[HSE06-D3//r2SCAN+rVV10] NF3 adsorbed on amorphous SiO2 with 4.1 OH per nm², coverage 0.69 per nm², intact (remark: the same calculation in r2SCAN+rVV10 missed its lab check; one small patch, and a learned potential made the glass; the surface is metastable, as it has a lower form; at best metastable, as a reacted form is lower in r2SCAN+rVV10): ΔE_ads (negative means binding) = -0.22 eV